DFT results

| Formula | Symmetry | System | Theory | Remark | Result |
|---|---|---|---|---|---|
| diamond cubic silicon | - | S–Bi defect pair (S_Si–Bi_Si), charge +1, atom: S with 3 Si at 2.30 Å, part of the defect | HSE06 ΔSCF on r2SCAN geometries | such values missed their lab check, which had only other elements; one k-point can split like atoms by about 0.3 eV; less sure, as charge may have moved towards the hole | S 2p core-level binding energy shift relative to substitutional S on the Si site in charge state 0 0.21 eV |
| 2H-MoS2 | P63/mmc | C on S's site next to C on S's site, 2H polytype, at the measured lattice, charge -2, atom: S with 3 Mo at 2.39 to 2.42 Å, 3.2 Å from the defect | r2SCAN ΔSCF | such values missed their lab check, which had only other elements | S 2p binding energy shift with respect to the pristine bulk -0.94 eV; initial-state S 2p binding-energy shift with respect to the pristine crystal -0.93 eV; final-state relaxation contribution to the S 2p BE shift from the perfect-lattice value -0.01 eV |
| α-quartz SiO2 | P3221 | C on Si's site next to S on O's site, charge 0, atom: S with 1 C at 1.86 Å and 1 Si at 2.09 Å, part of the defect | PBEsol ΔSCF on r2SCAN geometries | such values missed their lab check, which had only other elements | S 2p core-level binding energy shift relative to substitutional S on the O site in charge state 0 0.14 eV |